{"formula": "ZrTi3O8", "sg": "P-4m2", "case": "+2.4% (001) biaxial strain", "xc": "GFN1-xTB (tight binding)", "strain-induced change in total energy [meV/atom]": 6.365, "avg. in-plane stress (+ = tension) [GPa]": 3.841}
{"formula": "KLaSn2O6", "sg": "P4/mmm", "case": "+0.5% (110) biaxial strain", "xc": "LDA", "strain-induced change in total energy [meV/atom]": 0.555, "avg. in-plane stress (+ = tension) [GPa]": 1.601}
{"formula": "Cu2ZnO4", "sg": "I4_1/a", "case": "-0.5% (110) biaxial strain", "xc": "PET-OMAD-S (machine-learned potential)", "strain-induced change in total energy [meV/atom]": 0.307, "avg. in-plane stress (+ = tension) [GPa]": -0.898}
{"formula": "AuAg7InSn", "sg": "Pm", "case": "uniaxial strain ε = +1.6% along [001]", "xc": "SevenNet-0 (machine-learned potential)", "strain-induced change in total energy [meV/atom]": 0.722, "uniaxial stress (tension positive) [GPa]": 0.701}
{"formula": "t-Se", "case": "+2% (0001) biaxial strain", "xc": "MACE-MPA-0+D3(BJ) (machine-learned potential)", "strain-induced change in total energy [meV/atom]": 1.729, "avg. in-plane stress (+ = tension) [GPa]": 0.475}
{"formula": "KSrCO3F", "sg": "P-6m2", "case": "uniaxial strain ε = +4.5% along [0001]", "xc": "GGA-PBEsol", "strain-induced change in total energy [meV/atom]": 8.008, "uniaxial stress (tension positive) [GPa]": 3.572}
{"formula": "Pd6Ge2Si", "sg": "P-62m", "case": "+2.4% (0001) biaxial strain", "xc": "PET-MAD-S 1.6 (machine-learned potential)", "strain-induced change in total energy [meV/atom]": 3.827, "avg. in-plane stress (+ = tension) [GPa]": 1.561}
{"formula": "WReS2Se2", "sg": "Pm", "case": "+4.5% biaxial strain in the (001) plane, other dimensions held", "xc": "LDA", "strain-induced change in total energy [meV/atom]": 42.44, "avg. in-plane stress (+ = tension) [GPa]": 7.771}
{"formula": "orthorhombic NaTaO3", "sg": "Pnma", "case": "-2% uniaxial strain along [001]", "xc": "PET-OMat-S (machine-learned potential)", "strain-induced change in total energy [meV/atom]": 3.016, "uniaxial stress (tension positive) [GPa]": -4.014}
{"formula": "HfZrSe2Te2", "case": "sheet, +1.5% uniaxial strain along a shortest lattice vector", "xc": "GGA-PBE", "strain-induced change in total energy [meV/atom]": 1.443, "uniaxial stress (tension positive) [N/m]": 0.776}
{"formula": "GaAl7P8", "sg": "R3m", "case": "-1% biaxial strain in the (11-20) plane", "xc": "PET-MAD-S 1.6+D3(BJ) (machine-learned potential)", "strain-induced change in total energy [meV/atom]": 2.187, "avg. in-plane stress (+ = tension) [GPa]": -1.777}
{"formula": "SiBr3", "sg": "C2/m", "case": "+3.38% shear strain between [100] and [010]", "xc": "rev-vdW-DF2", "strain-induced change in total energy [meV/atom]": 0.801, "τ_shear [GPa]": 0.230}